[LDA] Ba2Rh2Zn (space group R-3m, rhombohedral), (11-20) slab, 8.9 Å film: density of electronic states g(E) within roughly 0.2 eV on either side of the Fermi level = 0.723 states/eV per atom
[HSE06+D3(BJ)] HfZrSeTe3 (space group P1, triclinic): calculated E_g = 0.0 eV
[r2SCAN] Ba2GeP2 (space group P21/c), Sn substituting for Ge, 1 in 8: calculated widest DOS gap near the Fermi level E_F = 0.702 eV, calculated E_LUMO − E_HOMO = 0.702 eV
[r2SCAN] FePd2O6, neutral iron-site vacancy in a sheet, 36-atom cell, from the pure elements: E_form = 6.4 eV
[PBEsol] La6OsI10 (space group P-1, triclinic), neutral lanthanum-site vacancy (site 2 of 3), 34-atom cell, from the pure elements: E_form = 2.2 eV
[LDA] aluminum thiophosphate (space group C2/m, monoclinic), 2D sheet, 1 layer: electron affinity χ = 4.2 eV
[HSE06] Ga8Ge (space group C2/m), Sn substituting for Ga (next to 8 Ga and 1 Ge), 1 in 24: density of electronic states g(E) within roughly 0.4 eV on either side of the Fermi level = 0.371 states/eV per atom
[r2SCAN] AgCu3Al3 (space group R3m): density of electronic states g(E) within roughly 0.4 eV on either side of the Fermi level = 0.274 states/eV per atom
[DD-RSH-CAM] thallium pentaphosphide (space group Pmc2_1, orthorhombic), substitutional silicon on the phosphorus site (site 4 of 8), 1 in 20 (remark: doubtful): total spin magnetic moment of the cell = 0.000 μ_B, largest single-site spin moment (m_max) = 0.000 μ_B
[HSE06] Fe5Ni6Ge (space group Immm, orthorhombic), (001) slab, 15.7 Å film (remark: doubtful: the cells may be in different spin or electronic states, so their differences needn't come from the stated change): largest single-site spin moment (m_max) = 3.391 μ_B
[r2SCAN] Au2AgZn (space group P4/mmm, tetragonal), (110) slab, 8.5 Å film: γ_surf = 1.0 J/m2
[r2SCAN] HfPdCuIn (space group F-43m, cubic): volume = 17 Å3/atom
[rVV10] NbTeBr3 (space group P2/c), neutral Te vacancy, 40-atom cell: calculated widest DOS gap near the Fermi level E_F = 0.523 eV, calculated E_LUMO − E_HOMO = 0.523 eV
[PBEsol] BaPd2Al5 (space group Immm): minimum optical phonon frequency ω_min at the Γ point (imaginary modes negative) = 81.71 cm^-1
[SevenNet-l3i5+D3(BJ) (machine-learned potential)] AgCd2TlS4 (space group I-42m, tetragonal), substitutional oxygen on the sulfur site, 1 in 16: ΔE_sub = -0.3 eV
[LDA] VMo2, (010)-oriented slab, about 11 Å thick ({110} on the underlying cubic axes), with Nb for the outermost V: vacuum work function = 4.8 eV
[HSE06] Sn3Si5 (space group I-42m), Bi substituting for Sn (site 2 of 2), 1 in 15 (remark: doubtful: it includes the strain energy of another functional's geometry): ΔE_sub = 1.3 eV
[OFR2] ZrMoWO8 (space group Cm, monoclinic) (remark: doubtful: it relaxed to a cell whose proportions differ from the given one's by over 8%): m_h* (harmonic average over directions) = 1.919 m_0, median photon energy of the optical transitions = 6.426 eV
[HSE06] Bi3PS3 (space group P2_1/m, monoclinic), (010) slab, 6.1 Å film (remark: doubtful: it includes the strain energy of another functional's geometry): γ_surf = 0.6 J/m2
[HSE06] RhCo2 (space group Fd-3m), neutral Rh vacancy, 24-atom cell: density of electronic states g(E) within roughly 0.4 eV on either side of the Fermi level = 0.372 states/eV per atom, spin polarization near the Fermi level = -44.88 %, total spin magnetic moment of the cell = 37.04 μ_B, largest single-site spin moment (m_max) = 2.182 μ_B
[PBEsol] Ti5In6 (space group C2/m), V substituting for Ti (site 2 of 3), 1 in 15: a = 8.470 Å, cell length b = 13.13 Å, c = 4.502 Å, average of the 10 shortest interatomic distances from the doping site = 2.857 Å, relative change in mean atomic volume = -0.335 %
[BLYP] La4CSe3 (space group P2/c, monoclinic), (010) slab, 8.4 Å film: calculated E_g = 0.0 eV
[HSE06] SnGe3Se8 (space group C2, monoclinic), substitutional phosphorus on the selenium site (site 4 of 4), 1 in 24: ΔE_sub = 1.7 eV
[r2SCAN] CrMoCN (space group P3m1): density of electronic states g(E) within roughly 0.2 eV on either side of the Fermi level = 0.374 states/eV per atom